Calculations on MoCl4* dissociation to MoCl3* + Cl* on Zn/Mo(110) with 14.3 Zn atoms/nm² (1.12 nm² surface supercell) with harmonic transition-state theory on RPBE//rev-vdW-DF2 (remark: may be too fast, as any rise to the separated fragments isn't counted) yield a log10 of the rate constant of the forward reaction in s⁻¹ at 200 °C of 6.5, a log10 of the rate constant of the forward reaction in s⁻¹ at 300 °C of 7.7, a log10 of the rate constant of the forward reaction in s⁻¹ at 400 °C of 8.5 and a log10 of the reactive uptake coefficient per gas-surface collision at T = 300 °C of -5.5.
With harmonic transition-state theory on optB88-vdW//rev-vdW-DF2, we obtain for the CCH2CHCCCH2CHC* + O* → CCHCH2CCCHCHC* + OH* step on the (111) surface of Ir (remark: the same calculation in rev-vdW-DF2 missed its lab check on barriers) a log10 of the forward rate constant in site⁻¹ s⁻¹ at 200 °C and unit coverages of 2.0, a log10 of the forward rate constant in site⁻¹ s⁻¹ at 300 °C and unit coverages of 4.0, a log10 of the forward rate constant in site⁻¹ s⁻¹ at 400 °C and unit coverages of 5.4 and a 300 °C reverse rate constant per site at unit coverages, log10(k/s⁻¹) of 3.2.
Calculations on the reaction CH3C(C)CH2* → CH3C(C)CH* + H* on W(110) with harmonic transition-state theory on optB88-vdW//rev-vdW-DF2 (remark: the same calculation in rev-vdW-DF2 missed its lab check on barriers) yield a log10 of the rate constant of the forward reaction in s⁻¹ at 200 °C of 10.1, a log10 of the rate constant of the forward reaction in s⁻¹ at 300 °C of 10.7, a log10 of the rate constant of the forward reaction in s⁻¹ at 400 °C of 11.1 and a 300 °C reverse rate constant per site at unit coverages, log10(k/s⁻¹) of 4.9.
With harmonic transition-state theory on optB88-vdW//rev-vdW-DF2, we obtain for the reaction Pt(MeCp)* + H* → Pt* + MeCpH* on Pt(111) (MeCpH: 1-methylcyclopentadiene) (remark: the same calculation in rev-vdW-DF2 missed its lab check on barriers) a log10 of the forward rate constant in site⁻¹ s⁻¹ at 200 °C and unit coverages of -2.3, a log10 of the forward rate constant in site⁻¹ s⁻¹ at 300 °C and unit coverages of 0.0, a log10 of the forward rate constant in site⁻¹ s⁻¹ at 400 °C and unit coverages of 1.6 and a 300 °C reverse rate constant per site at unit coverages, log10(k/s⁻¹) of 5.4.
With harmonic transition-state theory on rev-vdW-DF2, we obtain for the reaction Al(CH3CH(CH2)CH3)(acac)* → Al(CH3CH(CH2)CH3)* + acac* on Al/Ir-terminated IrAl(110) (acac: acetylacetonate) (remark: this method missed its lab check on barriers; the saddle has no imaginary mode on a rigid slab; the surface itself rearranges) a log10 of the rate constant of the forward reaction in s⁻¹ at 200 °C of -1.5, a log10 of the rate constant of the forward reaction in s⁻¹ at 300 °C of 1.1, a log10 of the rate constant of the forward reaction in s⁻¹ at 400 °C of 2.9 and a 300 °C reverse rate constant per site at unit coverages, log10(k/s⁻¹) of 7.6.
Calculations on the SiH4* → SiH3* + H* step on the Si-terminated PtSi(011) slab (axes b < a < c) with harmonic transition-state theory on optB88-vdW//rev-vdW-DF2 (remark: the same calculation in rev-vdW-DF2 missed its lab check on barriers) yield a log10 of the rate constant of the forward reaction in s⁻¹ at 200 °C of 6.7, a log10 of the rate constant of the forward reaction in s⁻¹ at 300 °C of 7.6, a log10 of the rate constant of the forward reaction in s⁻¹ at 400 °C of 8.1, a 300 °C reverse rate constant per site at unit coverages, log10(k/s⁻¹) of -2.1 and a log10 of the reactive uptake coefficient per gas-surface collision at T = 300 °C of -3.9.
Calculations on the reaction Ru(C6H6)(chd)* → Ru(cyclo[CCHCHCHCHCH])(chd)* + H* on Ru(0001) precovered with 7.5 NH per nm² (1.59 nm² cell, chd: 1,3-cyclohexadiene) with harmonic transition-state theory on r²SCAN+rVV10//rev-vdW-DF2 (remark: the same calculation in rev-vdW-DF2 missed its lab check on clean surfaces' barriers; may be too fast, as any rise to the separated fragments isn't counted) yield a log10 of the rate constant of the forward reaction in s⁻¹ at 200 °C of 3.6, a log10 of the rate constant of the forward reaction in s⁻¹ at 300 °C of 5.1, a log10 of the rate constant of the forward reaction in s⁻¹ at 400 °C of 6.1 and a log10 of the probability of reaction per impinging gas molecule at 300 °C, provided the layer does not block it of -3.4.
Calculations on the conversion of adsorbed MoO2(NH)Br to adsorbed MoO2(HBr)N on Mo/N-terminated β-Mo2N(001) with harmonic transition-state theory on rev-vdW-DF2 (remark: this method missed its lab check on barriers; the program warned about an electronic state; a reactant or product has no intact minimum) yield a log10 of the rate constant of the forward reaction in s⁻¹ at 200 °C of -10.5, a log10 of the rate constant of the forward reaction in s⁻¹ at 300 °C of -6.3 and a log10 of the rate constant of the forward reaction in s⁻¹ at 400 °C of -3.3.
Calculations on the reaction CH2CHCCH2* → CH2CCHCH* + H* on Rh(111) with harmonic transition-state theory on r²SCAN+rVV10//rev-vdW-DF2 (remark: the same calculation in rev-vdW-DF2 missed its lab check on barriers; the slab's lower magnetic state isn't used) yield a log10 of the rate constant of the forward reaction in s⁻¹ at 200 °C of 10.3, a log10 of the rate constant of the forward reaction in s⁻¹ at 300 °C of 10.8, a log10 of the rate constant of the forward reaction in s⁻¹ at 400 °C of 11.1 and a 300 °C reverse rate constant per site at unit coverages, log10(k/s⁻¹) of 7.8.
Calculations on scission of surface-bound CH2NC into surface-bound CH2 and CN on the Ni/Si termination of NiSi(111) with harmonic transition-state theory on rev-vdW-DF2 (remark: this method missed its lab check on barriers; the surface itself rearranges) yield a log10 of the rate constant of the forward reaction in s⁻¹ at 200 °C of -1.5, a log10 of the rate constant of the forward reaction in s⁻¹ at 300 °C of 1.2, a log10 of the rate constant of the forward reaction in s⁻¹ at 400 °C of 3.1 and a 300 °C reverse rate constant per site at unit coverages, log10(k/s⁻¹) of -2.0.
Calculations on the bond-breaking step that turns adsorbed CH3N(CH3)CH2CN(CH)CH3 into adsorbed CH3N(CH2)CH2CN(CH)CH3 plus hydrogen adatom on Al/Co-terminated CoAl(110) with harmonic transition-state theory on rev-vdW-DF2 (remark: this method missed its lab check on barriers) yield a log10 of the rate constant of the forward reaction in s⁻¹ at 200 °C of 7.4, a log10 of the rate constant of the forward reaction in s⁻¹ at 300 °C of 8.4, a log10 of the rate constant of the forward reaction in s⁻¹ at 400 °C of 9.1 and a 300 °C reverse rate constant per site at unit coverages, log10(k/s⁻¹) of 3.5.
With harmonic transition-state theory on rev-vdW-DF2, we obtain for C2H5* → CH3* + CH2* on Si-terminated CoSi2(111) (remark: this method missed its lab check on barriers) a log10 of the rate constant of the forward reaction in s⁻¹ at 200 °C of -5.2, a log10 of the rate constant of the forward reaction in s⁻¹ at 300 °C of -2.1, a log10 of the rate constant of the forward reaction in s⁻¹ at 400 °C of 0.1 and a 300 °C reverse rate constant per site at unit coverages, log10(k/s⁻¹) of -1.0.
Calculations on H2O(ads) → OH(ads) + H(ads) on Si-terminated RhSi(011) (MnP type, axes b < a < c) with harmonic transition-state theory on optB88-vdW//rev-vdW-DF2 (remark: the same calculation in rev-vdW-DF2 missed its lab check on barriers) yield a log10 of the rate constant of the forward reaction in s⁻¹ at 200 °C of 10.3, a log10 of the rate constant of the forward reaction in s⁻¹ at 300 °C of 10.7, a log10 of the rate constant of the forward reaction in s⁻¹ at 400 °C of 10.9, a 300 °C reverse rate constant per site at unit coverages, log10(k/s⁻¹) of 1.7 and a log10 of the reactive uptake coefficient per gas-surface collision at T = 300 °C of -0.2.
With harmonic transition-state theory on RPBE//rev-vdW-DF2, we obtain for the reaction cyclo[CH2CH2CH2CHCHCH]* → chd* + H* on Si-terminated tetragonal WSi2(112) (chd: 1,3-cyclohexadiene) (remark: the barrier may be too low, as DFT didn't follow the whole path) a log10 of the rate constant of the forward reaction in s⁻¹ at 200 °C of 4.6, a log10 of the rate constant of the forward reaction in s⁻¹ at 300 °C of 5.9, a log10 of the rate constant of the forward reaction in s⁻¹ at 400 °C of 6.9 and a 300 °C reverse rate constant per site at unit coverages, log10(k/s⁻¹) of 3.6.
With harmonic transition-state theory on RPBE//rev-vdW-DF2, we obtain for the loss of one H atom from adsorbed SiH4 to the Cu(111) surface, leaving SiH3* and H* (remark: the reactant is unbound in this method, so this means little) a log10 of the rate constant of the forward reaction in s⁻¹ at 200 °C of 13.0, a log10 of the rate constant of the forward reaction in s⁻¹ at 300 °C of 13.1 and a log10 of the rate constant of the forward reaction in s⁻¹ at 400 °C of 13.1.
Calculations on RuCl(CO)* → RuCl* + CO* on Ru/Si-terminated RuSi(110) with the CsCl structure with harmonic transition-state theory on RPBE//rev-vdW-DF2 yield a log10 of the rate constant of the forward reaction in s⁻¹ at 200 °C of 2.0, a log10 of the rate constant of the forward reaction in s⁻¹ at 300 °C of 3.8, a log10 of the rate constant of the forward reaction in s⁻¹ at 400 °C of 5.1 and a 300 °C reverse rate constant per site at unit coverages, log10(k/s⁻¹) of 4.3.
With harmonic transition-state theory on rev-vdW-DF2, we obtain for C2H5 transfer from adsorbed Al(CH3CH(CH3)O)(C2H5) to the Al-terminated Al3Ti(110) surface leaving adsorbed Al(CH3CH(CH3)O) (remark: this method missed its lab check on barriers) a log10 of the rate constant of the forward reaction in s⁻¹ at 200 °C of 3.9, a log10 of the rate constant of the forward reaction in s⁻¹ at 300 °C of 5.5, a log10 of the rate constant of the forward reaction in s⁻¹ at 400 °C of 6.7 and a 300 °C reverse rate constant per site at unit coverages, log10(k/s⁻¹) of 12.5.
Calculations on the formation of Al(N(CH3)2)F* and F* from Al(N(CH3)2)F2* on the Al-terminated (110) facet of γ-phase TiAl with harmonic transition-state theory on rev-vdW-DF2 (remark: this method missed its lab check on barriers) yield a log10 of the rate constant of the forward reaction in s⁻¹ at 200 °C of 6.3, a log10 of the rate constant of the forward reaction in s⁻¹ at 300 °C of 7.6, a log10 of the rate constant of the forward reaction in s⁻¹ at 400 °C of 8.4, a 300 °C reverse rate constant per site at unit coverages, log10(k/s⁻¹) of 11.3 and a log10 of the reactive uptake coefficient per gas-surface collision at T = 300 °C of 0.0.
Calculations on the dissociation step CCHCHCCHC(a) → CCHCHC(a) + CHC(a) on the Si-terminated C49-TiSi2(021) slab (bulk cell with a < c < b) with harmonic transition-state theory on rev-vdW-DF2 (remark: this method missed its lab check on barriers) yield a log10 of the rate constant of the forward reaction in s⁻¹ at 200 °C of 1.1, a log10 of the rate constant of the forward reaction in s⁻¹ at 300 °C of 3.1, a log10 of the rate constant of the forward reaction in s⁻¹ at 400 °C of 4.5 and a 300 °C reverse rate constant per site at unit coverages, log10(k/s⁻¹) of 5.7.
Calculations on the reaction CH3N(CH2)CH2CN(CH3)CH3* → CH3N(CH)CH2CN(CH3)CH3* + H* on Ni(111) with harmonic transition-state theory on RPBE//rev-vdW-DF2 yield a log10 of the rate constant of the forward reaction in s⁻¹ at 200 °C of 6.6, a log10 of the rate constant of the forward reaction in s⁻¹ at 300 °C of 7.7, a log10 of the rate constant of the forward reaction in s⁻¹ at 400 °C of 8.5 and a 300 °C reverse rate constant per site at unit coverages, log10(k/s⁻¹) of 8.0.
With harmonic transition-state theory on RPBE//rev-vdW-DF2, we obtain for the reaction Mo((CH3)3CN)* → Mo(CH3C(CH2)(CH3)N)* + H* on Si-terminated Mo5Si3(110) a log10 of the rate constant of the forward reaction in s⁻¹ at 200 °C of -6.7, a log10 of the rate constant of the forward reaction in s⁻¹ at 300 °C of -3.3, a log10 of the rate constant of the forward reaction in s⁻¹ at 400 °C of -1.0 and a 300 °C reverse rate constant per site at unit coverages, log10(k/s⁻¹) of -3.6.
With harmonic transition-state theory on rev-vdW-DF2, we obtain for the bond-breaking step that turns adsorbed Ti(NH3)I into adsorbed Ti(NH3) plus iodine adatom on N/Ti-terminated TiN(100) (remark: this method missed its lab check on barriers) a log10 of the rate constant of the forward reaction in s⁻¹ at 200 °C of 2.5, a log10 of the rate constant of the forward reaction in s⁻¹ at 300 °C of 4.5 and a log10 of the rate constant of the forward reaction in s⁻¹ at 400 °C of 5.9.
Calculations on surface decomposition of MoO2Br2* to MoOBr2* + O* on the Si termination of Mo3Si(110) with harmonic transition-state theory on RPBE//rev-vdW-DF2 (remark: it probably has a faster way to split) yield a log10 of the rate constant of the forward reaction in s⁻¹ at 200 °C of 5.9, a log10 of the rate constant of the forward reaction in s⁻¹ at 300 °C of 7.2, a log10 of the rate constant of the forward reaction in s⁻¹ at 400 °C of 8.1, a 300 °C reverse rate constant per site at unit coverages, log10(k/s⁻¹) of 6.6 and a log10 of the reactive uptake coefficient per gas-surface collision at T = 300 °C of -0.5.
With harmonic transition-state theory on optB88-vdW//rev-vdW-DF2, we obtain for SiIOC(CH3)(CHC(CH3)(O))_ad → acac_ad + SiI_ad on NiSi2(111) (Si termination) (acac: acetylacetonate) (remark: the same calculation in rev-vdW-DF2 missed its lab check on barriers) a log10 of the rate constant of the forward reaction in s⁻¹ at 200 °C of 1.5, a log10 of the rate constant of the forward reaction in s⁻¹ at 300 °C of 3.7, a log10 of the rate constant of the forward reaction in s⁻¹ at 400 °C of 5.3 and a 300 °C reverse rate constant per site at unit coverages, log10(k/s⁻¹) of 6.9.
With harmonic transition-state theory on optB88-vdW//rev-vdW-DF2, we obtain for CH3C(CH2)(CH3)N* → CH3C(CH3)N* + CH2* on Si-terminated TaSi2(10-12) (remark: the same calculation in rev-vdW-DF2 missed its lab check on barriers; the barrier may be far too high, as the path may not begin at the reactant's lowest pose) a log10 of the rate constant of the forward reaction in s⁻¹ at 200 °C of -0.5, a log10 of the rate constant of the forward reaction in s⁻¹ at 300 °C of 2.0 and a log10 of the rate constant of the forward reaction in s⁻¹ at 400 °C of 3.8.
Calculations on the reaction SiI3N(CH3)2* → SiI2N(CH3)2* + I* on Si-terminated hexagonal MoSi2(10-11) with harmonic transition-state theory on RPBE//rev-vdW-DF2 (remark: the surface itself rearranges; the reactant is unbound in this method, so this means little) yield a log10 of the rate constant of the forward reaction in s⁻¹ at 200 °C of 7.3, a log10 of the rate constant of the forward reaction in s⁻¹ at 300 °C of 8.3 and a log10 of the rate constant of the forward reaction in s⁻¹ at 400 °C of 9.0.
With harmonic transition-state theory on optB88-vdW//rev-vdW-DF2, we obtain for H–P bond scission of PH* to H* + P* over Co(0001) (remark: the same calculation in rev-vdW-DF2 missed its lab check on barriers; the path may rise further; only an estimate, as no saddle converged) a log10 of the rate constant of the forward reaction in s⁻¹ at 200 °C of 11.6, a log10 of the rate constant of the forward reaction in s⁻¹ at 300 °C of 11.9, a log10 of the rate constant of the forward reaction in s⁻¹ at 400 °C of 12.1 and a 300 °C reverse rate constant per site at unit coverages, log10(k/s⁻¹) of 7.2.
Calculations on the reaction Al(Me-amd)(C2H5)2* → Al(Me-amd)(C2H5)* + C2H5* on Al/Sc-terminated Al3Sc(111) (Me-amd: N,N'-dimethylacetamidinate) with harmonic transition-state theory on r²SCAN+rVV10//rev-vdW-DF2 (remark: the same calculation in rev-vdW-DF2 missed its lab check on barriers) yield a log10 of the rate constant of the forward reaction in s⁻¹ at 200 °C of 6.9, a log10 of the rate constant of the forward reaction in s⁻¹ at 300 °C of 7.9, a log10 of the rate constant of the forward reaction in s⁻¹ at 400 °C of 8.6, a 300 °C reverse rate constant per site at unit coverages, log10(k/s⁻¹) of 3.5 and a log10 of the reactive uptake coefficient per gas-surface collision at T = 300 °C of -0.7.
With harmonic transition-state theory on rev-vdW-DF2, we obtain for the reaction cyclo[CH2CH2CHCHCH]* → CpH* + H* on Hf/N-terminated HfN(100) (remark: this method missed its lab check on barriers; the program warned about an electronic state) a log10 of the rate constant of the forward reaction in s⁻¹ at 200 °C of 2.6, a log10 of the rate constant of the forward reaction in s⁻¹ at 300 °C of 4.6, a log10 of the rate constant of the forward reaction in s⁻¹ at 400 °C of 5.9 and a 300 °C reverse rate constant per site at unit coverages, log10(k/s⁻¹) of 3.7.
With harmonic transition-state theory on optB88-vdW//rev-vdW-DF2, we obtain for the reaction CH3NH* → CH3N* + H* on Si/Ti-terminated Ti5Si3(0001) (remark: the same calculation in rev-vdW-DF2 missed its lab check on barriers; the program warned about an electronic state) a log10 of the rate constant of the forward reaction in s⁻¹ at 200 °C of 10.3, a log10 of the rate constant of the forward reaction in s⁻¹ at 300 °C of 10.8, a log10 of the rate constant of the forward reaction in s⁻¹ at 400 °C of 11.2 and a 300 °C reverse rate constant per site at unit coverages, log10(k/s⁻¹) of -6.4.
Calculations on surface decomposition of AlHBr2* to AlBr2* + H* on the Al termination of Al3Ta(110) with harmonic transition-state theory on RPBE//rev-vdW-DF2 yield a log10 of the rate constant of the forward reaction in s⁻¹ at 200 °C of 6.8, a log10 of the rate constant of the forward reaction in s⁻¹ at 300 °C of 8.0, a log10 of the rate constant of the forward reaction in s⁻¹ at 400 °C of 8.9 and a log10 of the reactive uptake coefficient per gas-surface collision at T = 300 °C of 0.0.
Calculations on the reaction Al(C2H5)3* + CuI* → Al(C2H5)3I* + Cu* on Al-terminated θ-CuAl2(001) with harmonic transition-state theory on optB88-vdW//rev-vdW-DF2 (remark: the same calculation in rev-vdW-DF2 missed its lab check on barriers; the surface itself rearranges; further bonds break past the saddle) yield a log10 of the forward rate constant in site⁻¹ s⁻¹ at 200 °C and unit coverages of 6.2, a log10 of the forward rate constant in site⁻¹ s⁻¹ at 300 °C and unit coverages of 7.1, a log10 of the forward rate constant in site⁻¹ s⁻¹ at 400 °C and unit coverages of 7.8 and a 300 °C reverse rate constant per site at unit coverages, log10(k/s⁻¹) of 9.4.